When BaPbTiO4 (I4mm) is calculated with LDA+U (remark: doubtful), the electron band mass is 0.69 m_e.